Computed values

We ran PBEsol on HSE06 geometries on an oxygen vacancy next to an interstitial hydrogen atom in monoclinic ZrO₂ (charge -2, spin 1/2, on the O site with 4 Zr at a mean 2.21 Å, about C1 symmetry, nucleus: Zr with 1 H at 2.07 Å and 6 O at 2.07 to 2.31 Å, 3.27 Å from the atom with the most spin) (remark: hardly checked against measurements for such a metal; much of the isotropic part may be the PAW potential's error; the isotropic part is numerically unsure by about 3 MHz; the orbital term is left out, and may be large; the isotropic part lacks core polarization) and found that its isotropic ⁹¹Zr hyperfine coupling a is 1.81 MHz.
When a vacancy of O next to a vacancy of Zr in HfZrO4 [Pc] (polar orthorhombic phase, Hf and Zr in alternate (001) planes, charge -3, spin 1/2, on the O site with 1 Hf and 2 Zr at a mean 2.11 Å, about C1 symmetry, nucleus: Zr with 6 O at 2.00 to 2.28 Å, with the most spin) is calculated with r²SCAN on HSE06 geometries (remark: the isotropic part is numerically unsure by about 3 MHz; the isotropic part lacks core polarization; in a test radical the isotropic part was over 25% off the all-electron value), the isotropic ⁹¹Zr hyperfine coupling a is -75.2 MHz.